[LDA] B2 NiAl (Pm-3m): density of states N(E) averaged over approximately EF ± 0.4 eV = 0.421 states/eV per atom
[LDA] Zr2CN (P4/mmm, no. 123), (1,1) superlattice: density of states N(E) averaged over approximately EF ± 0.4 eV = 0.255 states/eV per atom
[PBE] body-centered cubic niobium: density of states N(E) averaged over approximately EF ± 0.4 eV = 1.320 states/eV per atom
[r2SCAN] LiMg (Cmme, no. 67), (2,2) superlattice: density of states N(E) averaged over approximately EF ± 0.4 eV = 0.371 states/eV per atom
[PBEsol] AlB2-type yttrium diboride: density of states N(E) averaged over approximately EF ± 0.4 eV = 0.344 states/eV per atom, GH = 160.3 GPa, VRH-averaged elastic modulus E = 367.2 GPa, C11 = 381.2 GPa, C12 = 47.50 GPa, C13 = 87.16 GPa
[PBEsol] ordered ScSb0.5P0.5 (P4/mmm, no. 123): density of states N(E) averaged over approximately EF ± 0.4 eV = 0.159 states/eV per atom, GH = 48.10 GPa, VRH-averaged elastic modulus E = 121.3 GPa, highest Γ-point phonon frequency of the simulation cell = 295.5 cm⁻¹, ΔH_mix relative to ScSb (Fm-3m) and ScP (Fm-3m) = 131.0 meV/atom, Poisson's ratio (Voigt–Reuss–Hill average) = 0.261
[PW91] D022 vanadium trialuminide: density of states N(E) averaged over approximately EF ± 0.4 eV = 0.268 states/eV per atom
[r2SCAN] AuGa2 (Fm-3m, no. 225): density of states N(E) averaged over approximately EF ± 0.4 eV = 0.295 states/eV per atom, ħω_p (directional average) = 7.725 eV, direction-averaged ρλ = 10.52 10⁻¹⁶ Ω m²
[PBEsol] TaNb (Pm-3m): density of states N(E) averaged over approximately EF ± 0.4 eV = 1.326 states/eV per atom, highest Γ-point phonon frequency of the simulation cell = 197.7 cm⁻¹, mixing energy relative to Nb and Ta in the Im-3m structure = -1.277 meV/atom
[PBE] Mg3Al5 (Amm2, no. 38): density of states N(E) averaged over approximately EF ± 0.4 eV = 0.411 states/eV per atom, mixing energy relative to Mg and Al in the P63/mmc structure = 3.202 meV/atom
[r2SCAN] Mo6SiGe (Pm-3): density of states N(E) averaged over approximately EF ± 0.4 eV = 0.469 states/eV per atom, ΔH_mix relative to Mo3Si (Pm-3n) and Mo3Ge (Pm-3n) = 1.818 meV/atom
[PBE] rock salt tantalum carbide: density of states N(E) averaged over approximately EF ± 0.4 eV = 0.311 states/eV per atom
[r²SCAN+rVV10] fcc calcium (remark: doubtful: the average over energy may be far from the value at the Fermi level itself, and can even change the other way): density of states N(E) averaged over approximately EF ± 0.4 eV = 1.030 states/eV per atom
[PBEsol] Li (Fm-3m): density of states N(E) averaged over approximately EF ± 0.4 eV = 0.509 states/eV per atom, GH = 5.73 GPa, VRH-averaged elastic modulus E = 15.13 GPa, C11 = 16.49 GPa, C12 = 12.75 GPa, C44 = 11.60 GPa; vs experiment: Li (Im-3m): Young's modulus 11.47 GPa; Li (bcc, Im-3m): shear modulus 4.23 GPa
[PBEsol] BaSr3 (Fm-3m): density of states N(E) averaged over approximately EF ± 0.4 eV = 1.368 states/eV per atom, GH = 6.50 GPa, VRH-averaged elastic modulus E = 16.48 GPa, highest Γ-point phonon frequency of the simulation cell = 100.2 cm⁻¹, mixing energy relative to Ba and Sr in the Im-3m structure = 4.921 meV/atom, Poisson's ratio (Voigt–Reuss–Hill average) = 0.267
[PBE] CoNi3Si8 (Pm-3m, no. 221) (remark: doubtful): density of states N(E) averaged over approximately EF ± 0.4 eV = 0.184 states/eV per atom, ΔH_mix relative to CoSi2 (Fm-3m) and NiSi2 (Fm-3m) = -31.02 meV/atom